Simulation summary

Formula, Symmetry, Theory, Electron band mass [m_e]
Sr2PdPtO6, P312, AM05, 1.72